| compound | system | functional | remark | average length of the stretching bonds [angstrom] | Cartesian interatomic force constant along the bond [eV/Å²] |
|---|---|---|---|---|---|
| alpha-cristobalite SiO₂ (101) surface carrying 4.9 × 10¹⁴ single silanols/cm² | band of the symmetric Mo-Cl stretch of Cl bonded to Mo (one mode per cell) at the reacting site after the step O-H* + MoCl5 → O-MoCl4* + HCl, cell covering 1.6 square nanometres | r²SCAN+rVV10 | the product may have lower forms | 2.255 | 14.0 |